First-principles data

Compound, Symmetry, Theory, Density [g/cm³], Energy above competing phases [meV/atom], States at Fermi level [per eV per atom]
Pr2Ni2Au, Cmmm, DFT (r2SCAN), 9.48, 11, 0.78